Computed values

Within r²SCAN, the (101) surface of Ti3Te [I-4] (ending in Te over Ti and Ti) is found to have a work function φ of 3.71 eV. The (001) surface of Co4Ir5 [Immm] (ending in 3 Ir over Co2Ir) was studied in r²SCAN, where its work function φ equals 5.49 eV. Within r²SCAN, the (0 1 0) facet of CaPtGa2 [#63] (Ca termination above 2 Ga) is found to have a work function φ of 2.75 eV. Within r²SCAN, the (1 0 0) facet of MnCoSb [#225] (Sb termination above Mn4Sb2 and 4 Co) is found to have a work function φ of 4.07 eV. The (1 0 1) facet of Ca2As [#139] (a half-occupied layer of Ca termination above Ca and As) was studied in r²SCAN+rVV10, where its work function φ equals 2.54 eV. Within r²SCAN, the (1 0 1) facet of CaBe2Ge2-type SrPd2Sb2 (Sr termination above Sr) is found to have a work function φ of 2.27 eV. Within r²SCAN, the (0 0 1) facet of Bi2NiO6 [#136] (NiO2 termination above BiO2) is found to have a work function φ of 6.76 eV. The (20-1) surface of Y2PdSi2 [C2/m] (ending in Y over Si, Y and Si) was studied in r²SCAN, where its work function φ equals 2.97 eV. Within r²SCAN, the (1 0 -1) facet of Ti3Ni4P4 [#6] (a half-occupied layer of P termination above Ti) is found to have a work function φ of 4.23 eV. Within r²SCAN, the (1 0 1) facet of BaRhGe3 [#107] (Ba termination above Ge and Rh) is found to have a work function φ of 1.80 eV. The (0 0 1) facet of EuPtAs [#109] (a half-occupied layer of Eu termination above Pt) was studied in r²SCAN, where its work function φ equals 2.45 eV. Within r²SCAN+rVV10, the (0 1 1) facet of BiGe4Te5 [#71] (a half-occupied layer of Te termination above Ge, Te and Ge) is found to have a work function φ of 4.51 eV.